Formula	System	Functional	Remark	Result
intermediate in the aqueous cleavage of the In-N bond of [In(OH)3-NH2]⁻ (a cluster model of InN in an alkali) by F⁻	3 further explicit waters, etchant at 1 mol/L, a path on which the metal first binds the new group; at this point: with the bond whole and a new group other than water on the metal	ωB97M-V/SMD//B3LYP-D4	continuum solvation is poor at so high a charge	Wiberg index of the scissile In–N bond to the leaving group 0.29; net atomic charge of the indium centre from intrinsic atomic orbitals 1.50 e; IAO charge on the leaving N -0.81 e; In–F Wiberg index for the newly created bond 0.28
second intermediate species formed when an aqueous HF2⁻ ion breaks the indium–nitrogen bond of the InN model compound In(OH)F(H2O)-NHIn(OH)2(H2O)	3 further explicit waters, etchant at 1 mol/L, a path on which the metal first binds the new group; at this point: with the bond whole and a new group other than water on the metal	ωB97M-V/SMD//B3LYP-D4	-	Wiberg index of the scissile In–N bond to the leaving group 0.44; net atomic charge of the indium centre from intrinsic atomic orbitals 1.59 e; IAO charge on the leaving N -1.01 e
transition state in the aqueous cleavage of the In-N bond of In(OH)2(H2O)-NH2 (a cluster model of InN) by water	3 further explicit waters, in pure water, hydrolysis; at this point: In-N breaks	ωB97M-V/SMD//B3LYP-D4	-	Wiberg index of the scissile In–N bond to the leaving group 0.10; net atomic charge of the indium centre from intrinsic atomic orbitals 1.61 e; IAO charge on the leaving N -0.84 e
reaction intermediate for cleavage of the In–N bond in In(OH)2(H2O)-NH2 (InN cluster model) by HCl in aqueous solution	3 further explicit waters, etchant at 1 mol/L, its parts already together, a path on which the metal first binds the new group; at this point: with the bond whole and a new group other than water on the metal	ωB97M-V/SMD//B3LYP-D4	-	Wiberg index of the scissile In–N bond to the leaving group 0.34; net atomic charge of the indium centre from intrinsic atomic orbitals 1.46 e; IAO charge on the leaving N -0.81 e; In–Cl Wiberg index for the newly created bond 0.69
second intermediate in the aqueous oxidation of the In-N bond of In(OH)2(H2O)-NH2 (a cluster model of InN) by Br2	3 further explicit waters, etchant at 1 mol/L, multistep oxidation; at this point: with the bond whole and no new group other than water on the metal after the oxidant has split	ωB97M-V/SMD//B3LYP-D4	-	Wiberg index of the scissile In–N bond to the leaving group 0.28; net atomic charge of the indium centre from intrinsic atomic orbitals 1.55 e; IAO charge on the leaving N -0.69 e
first TS of the aqueous In(OH)2(H2O)-NHIn(OH)2(H2O) + HF reaction (In-N bond breaking, cluster model of InN)	3 further explicit waters, etchant at 1 mol/L, a path on which the metal first binds the new group; at this point: In-F forms	ωB97M-V/SMD//B3LYP-D4	-	Wiberg index of the scissile In–N bond to the leaving group 0.50; net atomic charge of the indium centre from intrinsic atomic orbitals 1.61 e; IAO charge on the leaving N -1.01 e; Wiberg bond order of the In–F bond being formed 0.10
second transition state in the aqueous cleavage of the In-N bond of [In(OH)3-NH2]⁻ (a cluster model of InN in an alkali) by F⁻	3 further explicit waters, etchant at 1 mol/L, a path on which the metal first binds the new group; at this point: In-N breaks	ωB97M-V/SMD//B3LYP-D4	continuum solvation is poor at so high a charge	Wiberg index of the scissile In–N bond to the leaving group 0.13; net atomic charge of the indium centre from intrinsic atomic orbitals 1.50 e; IAO charge on the leaving N -0.84 e
the first transition state in the aqueous cleavage of the In-N bond of [In(OH)3-NH2]⁻ (a cluster model of InN in an alkali) by HF with H3O⁺	3 further explicit waters, etchant at 1 mol/L, its parts already together, a path on which the metal first binds the new group; at this point: In-F forms	ωB97M-V/SMD//B3LYP-D4	-	Wiberg index of the scissile In–N bond to the leaving group 0.39; net atomic charge of the indium centre from intrinsic atomic orbitals 1.60 e; IAO charge on the leaving N -0.80 e; Wiberg bond order of the In–F bond being formed 0.10
reaction intermediate for cleavage of the In–N bond in In(OH)F(H2O)-NHIn(OH)2(H2O) (InN cluster model) by HF in aqueous solution	3 further explicit waters, etchant at 1 mol/L, a path on which the metal first binds the new group; at this point: with the bond whole and a new group other than water on the metal	ωB97M-V/SMD//B3LYP-D4	-	Wiberg index of the scissile In–N bond to the leaving group 0.44; net atomic charge of the indium centre from intrinsic atomic orbitals 1.60 e; IAO charge on the leaving N -1.01 e